Calculated properties

| formula | space group | case | theory | remark | result |
|---|---|---|---|---|---|
| monoclinic HfO2 | P21/c | pair made of Hf-site Mg and an O-site vacancy, at the O site with 4 Hf neighbors (average distance 2.20 Å), spin moment 1 μB in the -1 charge state and 0 μB in the -2 charge state, with the -1 charge state in a metastable structure | HISS | - | mass-weighted atomic displacement between the relaxed -1 and -2 charge states 2.90 amu^½ Å; ΔR_max between charge states -1 and -2 0.11 Å |
| α-quartz SiO2 | P3221 | F on O's site next to a vacancy of O, net spin 0 μB at charge +1 and 1 μB at charge 0 | DD-r2SCAN | - | mass-weighted atomic displacement between the relaxed +1 and 0 charge states 4.84 amu^½ Å; ΔR_max between charge states +1 and 0 0.74 Å |
| wurtzite GaN | P63mc | Be on Ga's site next to Zn on Ga's site, net spin 1 μB at charge -1 and 0 μB at charge -2 | DD-r2SCAN | the pair isn't bound at some charges | mass-weighted atomic displacement between the relaxed -1 and -2 charge states 2.12 amu^½ Å; ΔR_max between charge states -1 and -2 0.21 Å |
| bixbyite In2O3 | Ia-3 | In-site Re, In site type: 6 × O at mean 2.19 Å, spin polarization 1 μB at q = +3 and 2 μB at q = +2 | HSE06 hybrid DFT | - | mass-weighted atomic displacement between the relaxed +3 and +2 charge states 2.19 amu^½ Å; ΔR_max between charge states +3 and +2 0.18 Å |
| wurtzite AlN | - | pair made of Al-site Ga and a N-site vacancy, total magnetization (μB): 0 for q = +3, 1 for q = +2 | HSE06 hybrid DFT | - | mass-weighted atomic displacement between the relaxed +3 and +2 charge states 2.97 amu^½ Å; ΔR_max between charge states +3 and +2 0.25 Å |
| 4H-SiC | P63mc | pair made of C-site Cl and an interstitial F atom, at the k site of C, total magnetic moment 0 μ_B for q = +2 and 1 μ_B for q = +1 | HSE06 hybrid DFT | - | mass-weighted atomic displacement between the relaxed +2 and +1 charge states 1.53 amu^½ Å; ΔR_max between charge states +2 and +1 0.24 Å |
| H_i at the SiO2/GaN interface for both polarities of GaN | - | 1.8 Å into the amorphous SiO2 from interface 1, the Ga face, (0001), of GaN against SiO2, bonded to 1 O at charge +1, bonded to 1 Ga at charge -1 | HSE06 hybrid DFT | one site in one model; this method missed its lab check; includes rebonding | ΔQ between the relaxed geometries of charge states +1 and -1 9.3 amu^½ Å |
| beta-Ga2O3 | C2/m | Se on O's site, on the O site with 4 Ga neighbours at a mean 2.01 Å, net spin 1 μB at charge +5 and 0 μB at charge +4 | HSE06 hybrid DFT | it has rearranged away from the named sites; one charge is never the lowest (negative U); an unsure charge correction | mass-weighted atomic displacement between the relaxed +5 and +4 charge states 3.11 amu^½ Å; ΔR_max between charge states +5 and +4 0.20 Å |